Simulation summary

- potassium hexachlorotechnetate(IV), film, in (111) orientation,, ≈11-Å-thick layer: DFT (PBEsol) work function 5.23 eV
- Ca2AgIn in Pmma, (100) surface, 10.5 Å film: WC work function 3.10 eV
- TiNi4P2 in P42/mnm, (001) surface, 5.3 Å film: DFT (r2SCAN) work function 4.63 eV
- monoclinic RuCoP2 in P2_1/m, monoclinic, (001)-oriented surface, film 17.3 angstroms in thickness: r2SCAN+rVV10 work function 5.32 eV